Task: estimate the vdW-DF2 result for tetragonal Cl5Cs2Mo (space group P4/mmm) (remark: not the ground state; doubtful).
Answer: mean electron effective mass 0.51 m_e